Relaxed structures from a DFT study of the reaction Ni(iPr-amd)2* → Ni(CH3CH(CH2)NC(CH3)NCH(CH3)CH3)(iPr-amd)* + H* on Al/Ni-terminated NiAl(110) precovered with 4.9 C2H5 per nm²

They can include metastable forms and reference structures, such as a clean host or a free molecule. Learned potentials proposed many of the starting structures, and made any amorphous part.

A slab (Al56C16H40Ni56), relaxed in rev-vdW-DF2 with the first 56 atoms held:
168
Lattice="14.112 0 0 -4.704 11.6418 0 0 0 27.5" pbc="T T F"
Ni 0 0 6
Ni 7.056 0 6
Al 4.704 0.832 6
Al 11.76 0.832 6
Ni 2.352 1.663 6
Ni 9.408 1.663 6
Al 0 2.495 6
Al 7.056 2.495 6
Ni 4.704 3.326 6
Ni 11.76 3.326 6
Al 2.352 4.158 6
Al 9.408 4.158 6
Ni 0 4.989 6
Ni 7.056 4.989 6
Al -2.352 5.821 6
Al 4.704 5.821 6
Ni 2.352 6.652 6
Ni 9.408 6.652 6
Al 0 7.484 6
Al 7.056 7.484 6
Ni -2.352 8.316 6
Ni 4.704 8.316 6
Al 2.352 9.147 6
Al 9.408 9.147 6
Ni 0 9.979 6
Ni 7.056 9.979 6
Al -2.352 10.81 6
Al 4.704 10.81 6
Ni 3.528 0 8.037
Ni 10.584 0 8.037
Al 1.176 0.832 8.037
Al 8.232 0.832 8.037
Ni 5.88 1.663 8.037
Ni 12.936 1.663 8.037
Al 3.528 2.495 8.037
Al 10.584 2.495 8.037
Ni 1.176 3.326 8.037
Ni 8.232 3.326 8.037
Al -1.176 4.158 8.037
Al 5.88 4.158 8.037
Ni 3.528 4.989 8.037
Ni 10.584 4.989 8.037
Al 1.176 5.821 8.037
Al 8.232 5.821 8.037
Ni -1.176 6.652 8.037
Ni 5.88 6.652 8.037
Al 3.528 7.484 8.037
Al 10.584 7.484 8.037
Ni 1.176 8.316 8.037
Ni 8.232 8.316 8.037
Al -1.176 9.147 8.037
Al 5.88 9.147 8.037
Ni -3.528 9.979 8.037
Ni 3.528 9.979 8.037
Al 1.176 10.81 8.037
Al 8.232 10.81 8.037
Al 4.71 0.815 10.022
Al 11.761 0.821 10.035
Ni 11.733 3.331 10.016
Al 4.72 5.831 10.025
Al 7.057 7.468 10.002
Ni 4.714 8.307 9.992
Al 2.378 9.145 10.003
Ni 0.019 9.989 9.995
Al 4.705 10.796 10.039
Ni 7.088 0.018 10.133
Ni 2.383 1.613 10.057
Ni 9.377 1.645 10.06
Al 0.031 2.472 10.061
Al 7.052 2.489 10.063
Ni 4.731 3.349 10.109
Al 2.352 4.127 10.066
Al 9.425 4.168 10.053
Ni 0.052 4.957 10.139
Ni 7.037 4.955 10.076
Al -2.33 5.788 10.138
Ni 2.341 6.643 10.07
Ni 9.458 6.65 10.095
Al 0.008 7.451 10.053
Ni -2.355 8.257 10.097
Al 9.437 9.133 10.099
Ni 7.096 9.974 10.079
Al -2.34 10.78 10.095
Ni 9.373 11.589 10.11
Ni 12.937 1.619 11.93
Ni 5.832 1.684 11.923
Ni 8.246 3.305 11.917
Ni 3.595 5.05 11.906
Ni 5.895 6.658 11.935
Ni 8.134 8.255 11.909
Ni 1.267 8.367 11.9
Ni 3.52 9.95 11.941
Ni 5.86 11.607 11.907
Ni -1.077 6.614 12.049
Al -1.098 9.143 12.021
Ni 3.67 0.058 12.087
Al 1.194 0.765 12.082
Al 10.611 2.423 12.102
Al 3.478 2.531 12.105
Ni 1.235 3.273 12.11
Al -1.193 4.062 12.081
Al 8.21 5.816 12.076
Al 5.844 9.12 12.144
Ni -3.469 9.929 12.05
Al 1.181 10.759 12.124
Ni 10.513 4.883 12.198
Al 3.582 7.494 12.176
Al 1.256 5.809 12.251
Al 10.644 7.4 12.264
Al 8.249 0.814 12.46
Al 5.888 4.18 12.506
Al 8.181 10.794 12.478
C 4.751 0.106 13.906
H -3.677 9.615 13.895
C 2.053 3.118 14.029
C 0.293 6.225 14.041
H -0.79 6.54 13.965
C 10.4 8.488 14.006
H 5.164 1.114 14.109
H 0.927 11.093 14.149
H 3.038 2.625 14.239
C 10.077 4.875 14.199
H 2.25 4.156 14.344
H 9.362 8.321 14.342
H 9.184 4.253 14.374
C 8.139 0.642 14.51
H 0.225 5.227 14.506
H 9.783 5.891 14.514
C 8.076 10.934 14.531
C 6.038 3.998 14.55
H 1.015 8.227 14.569
H 12.505 0.346 14.712
H 0.855 1.405 14.74
H 3.384 11.194 14.69
H 6.892 3.338 14.778
H -1.686 8.314 14.841
H 2.828 0.404 14.926
H 10.281 0.91 14.899
H 7.187 1.071 14.862
H 0.06 2.961 14.918
H 11.486 3.333 14.881
H 5.133 3.454 14.878
H 6.067 10.136 14.891
H -1.328 10.37 14.907
H 9.097 10.812 14.933
C 1.04 2.465 14.979
H -1.986 4.981 14.98
H 7.074 5.873 15.022
C 0.992 7.208 14.989
C -0.986 11.408 14.992
C 11.214 4.378 15.095
H 5.315 5.994 15.095
C -2.733 8.145 15.137
H 7.353 8.939 15.102
H 9.298 2.353 15.208
H 2.041 6.918 15.162
C 9.306 1.256 15.28
C 6.162 5.323 15.307
C 7.101 10.002 15.252
H -2.812 7.091 15.436
H 1.39 2.516 16.027
H 0.488 7.251 15.97
H -2.926 8.76 16.034
H -0.544 11.543 15.996
H 10.917 4.429 16.16
H 7.087 10.19 16.34
H 9.265 1 16.354
H 6.203 5.163 16.399
